| crystal | symmetry | case | functional | remark | result |
|---|---|---|---|---|---|
| tetragonal Hf2Au3Ag | P4mm, No. 99 | - | PET-OMat-S (machine-learned potential) | - | elastic constant C44 53.62 GPa; Poisson's ratio (Hill average) 0.379 |
| ZrNiSi | P4/nmm | - | r2SCAN | - | resistivity from phonons at 300 K (in the basal plane) 22.87 μΩ cm; resistivity from phonons at 300 K (along c) 41.73 μΩ cm; electron-phonon coupling constant λ 0.208; electrons' mean free path at 300 K 7.806 nm |
| BN | F-43m | +4.5% shear strain between [110] and [001] | GFN1-xTB (tight binding) | - | lowest optical phonon at the zone centre (negative if imaginary) 955.2 cm⁻¹ |
| AgAuCuVTe4 | P222 | - | HSE06 | - | volume 30.5 Å³ per atom |
| orthorhombic RbBa2TaO5 | Immm, No. 71 | - | PET-OMat-S (machine-learned potential) | without LO-TO splitting | top optical phonon 650 cm⁻¹ |
| tetragonal RuCuSn | P4/nmm, No. 129 | - | vdW-DF-cx | doubtful: it includes the strain energy of another functional's geometry | energy of formation 0.15 eV per atom |
| rhombohedral SrAg2PbCl6 | R-3, No. 148 | +1.5% strain along the [1-100] axis, no transverse cell relaxation | MN12-SX | doubtful: the k-points may have missed a band edge, or a crossing of bands | calculated band gap 4.60 eV |
| tetragonal TiCuGa2 | P4/mmm, No. 123 | - | PET-OMAD-S (machine-learned potential) | - | bulk modulus 113 GPa |
| beta-BaZn2As2 | I4/mmm, No. 139 | - | HSE06 | doubtful: it includes the strain energy of another functional's geometry | energy of formation -0.80 eV per atom |
| cubic Cs2RbScF6 | Fm-3m, No. 225 | - | LDA | - | calculated band gap 6.43 eV |
| Mg2RhAl3 | P63/mmc | - | r2SCAN | - | resistivity from phonons at 300 K (in the basal plane) 20.45 μΩ cm; resistivity from phonons at 300 K (along c) 17.13 μΩ cm; electron-phonon coupling constant λ 0.399; electrons' mean free path at 300 K 8.042 nm |
| monoclinic GaB3Sb2As2 | Cm, No. 8 | +1% uniaxial deformation along [010] | PBEsol | - | energy relative to the unstrained cell 0.673 meV/atom; uniaxial stress, positive in tension 0.919 GPa |